Computed values

ordered In0.5Ga0.5AlO3 (C2/c) by SevenNet-l3i5+D3(BJ) (machine-learned potential) -> formation energy -2.3 eV/atom
Pb6SSeTe4 (P1), In_{Pb} defect (next to 2 S and 4 Te), on 1 of 18 sublattice sites by HSE06 (remark: doubtful: it includes the strain energy of another functional's geometry) -> substitution energy 0.6 eV
BaAuSn, (100) film, about 10 Å thick (on the ordered crystal's own axes) by HSE06 (remark: doubtful: this k-mesh is coarse for a metal) -> work function 3.0 eV
Ca8Rh (Fm-3m) by r²SCAN -> volume 39 Å³/atom
TiPt3S3TeSe4 (Cm) by rev-vdW-DF2 -> volume 21 Å³/atom
ordered In0.875Ga0.125Se (Cm), freestanding sheet, 1L by r2SCAN+D3(BJ) -> theoretical smallest direct gap 2.090 eV
Pd3Te2 (R32), (0001) surface, 10.6 Å film by r2SCAN+rVV10 -> density of states within about 0.2 eV of the Fermi level 0.673 states/eV per atom
Hf4Zr8Ag3Au (I4/mmm) by r²SCAN -> formation energy -0.1 eV/atom
Ta2CN (Cmc21), S substituting for N, 1 in 8 by HSE06 -> density of states within about 0.4 eV of the Fermi level 0.413 states/eV per atom
TaMoN (P4/nmm), Cl_{N} defect, on 1 of 8 sublattice sites by PBEsol -> density of states within about 0.4 eV of the Fermi level 0.336 states/eV per atom
BaPd2Au (R-3m), (10-10) surface, 5.3 Å film by optB88-vdW -> density of states within about 0.2 eV of the Fermi level 0.448 states/eV per atom
Al4P3As (P3m1), (11-20) surface, 3.9 Å film by HSE06 -> theoretical smallest direct gap 3.150 eV
ZrRuAl (Cmcm) by PET-MAD-S 1.6 (machine-learned potential) (remark: without LO-TO splitting) -> highest zone-center phonon 395 cm-1
Nb3VN4 (P3m1), (11-20) surface, 4.7 Å film by PBEsol -> density of states within about 0.2 eV of the Fermi level 0.384 states/eV per atom
YInAl2N4 (I-4), H_{i}[0] defect, periodic cell with 40 atoms by PBEsol -> theoretical widest gap near the Fermi level 1.768 eV, theoretical gap between filled and empty levels 0.000 eV
RbHgF2Br (010) (P2_1/m), 9.7 Å thick layer by HSE06 -> ionization potential 7.1 eV
KMnSb (P4/nmm), (100) surface, 4.5 Å film by r²SCAN (remark: not the ground state) -> work function 2.4 eV
InAl5 (P4/mmm), Zn_{Al} defect (site 1 of 3), on 1 of 20 sublattice sites by LDA (remark: doubtful: it includes the strain energy of another functional's geometry) -> substitution energy 0.0 eV
ScAgSn (11-20) (P-6m2), 9.3 Å thick layer by vdW-DF2 -> work function 4.6 eV
SrCaAu2Sn2 (P-3m1), (11-20) surface, 7.2 Å film by r²SCAN -> density of states within about 0.2 eV of the Fermi level 0.484 states/eV per atom
BaPt2Sb2 (C2/m), (110) surface, 14.3 Å film by HSE06 -> density of states within about 0.2 eV of the Fermi level 0.370 states/eV per atom
ordered Cd0.4Hg0.4Zn0.2Se (I-4m2), S_{Se} defect (next to 2 Cd and 2 Zn), 20% S-doped by HSE06 -> lattice constant a 4.243 Å, lattice constant c 30.22 Å, mean distance from the doped site to its 4 nearest neighbours 2.495 Å, change in volume per atom -2.673 %
Fe2CoSn (F-43m), In_{Sn} defect, on 1 of 8 sublattice sites by r2SCAN+rVV10 -> density of states within about 0.4 eV of the Fermi level 0.713 states/eV per atom, spin polarisation near the Fermi level -52.08 %, net spin moment of the cell 51.32 μB, largest spin moment on one atom 2.949 μB
L12 Pt3Sn (Pm-3m), Ti substituting for Sn, 1 in 8 by PET-OMAD-S (machine-learned potential) -> substitution energy -2.0 eV